Q: What does HSE06+D3(BJ) give for a two-Hf-backed O dangling-bond trap near the amorphous HfO2/single-layer MoS2 interface (1.5 Å into the amorphous HfO2 from interface 2) (remark: one site in one model; this method missed its lab check)?
A: The E(+1/-1) − E_v, 1L-MoS2 is 0.54 eV.

Task: estimate the TASK result for an O vacancy near the interface of amorphous SiO2 on monolayer MoS2 (6.5 Å into the amorphous SiO2 from interface 2, at a site bonded to 2 Si) (remark: one site in one model; a metastable level in HSE06; a nearby site is lower; a lower state of another sort isn't counted; includes a wider rearrangement of the stack; not converged with the cell's size; the same calculation in HSE06 missed its lab check).
Answer: E(+2/+1) − E_v, 1L-MoS2 0.18 eV

Q: What does HSE06+D3(BJ) give for the H interstitial near the amorphous Al2O3/monolayer MoS2 interface (0.1 Å into the monolayer MoS2 from interface 2, bonded to 1 O at charge +1, bonded to 1 Al at charge -1) (remark: one site in one model; one charge is only metastable; includes a wider rearrangement of the stack; its depth differs with its charge; this method missed its lab check)?
A: The E(+1/-1) − E_v, 1L-MoS2 is 3.65 eV, the adiabatic (+1/-1) trap level below the monolayer MoS2 conduction band is -1.53 eV, the +1/-1 trap level above the valence band edge of amorphous Al2O3 is 4.77 eV and the trap level (+1/-1) below E_C of a-Al2O3 is 0.66 eV.